Calculated properties

Q: What does r2SCAN+D3(BJ) give for TaW₃SSe₇ [P3m1, trigonal] (under uniaxial strain of -1% in the [112̄0] direction)?
A: The average volume per atom is 20.4 Å³/atom.

Task: estimate the HSE06 hybrid DFT result for Sc₆Ru₃Pd₂ [Immm, orthorhombic].
Answer: average volume per atom 18.0 Å³/atom

Task: estimate the GFN1-xTB (tight binding) result for InGa₃Al₃As₇ [R3m, rhombohedral] (-2.25% biaxial strain parallel to (0001)).
Answer: average volume per atom 22.5 Å³/atom

Task: estimate the r2SCAN meta-GGA result for Ga₅N₂P₂As [C2, monoclinic] (Imm2 ordering).
Answer: average volume per atom 16.7 Å³/atom